[Boltzmann equation in r2SCAN+U] orthorhombic CrVO4 (Cmcm, No. 63): wave-like tunneling fraction of the lattice thermal conductivity at 300 K from the Boltzmann transport equation with r2SCAN+U = 0.83 %, mean phonon Γ/ω at 300 K (r2SCAN+U BTE) = 0.65 %
[HSE] CsCdAsO4 (P21/m): computed E_g (direct) = 4.42 eV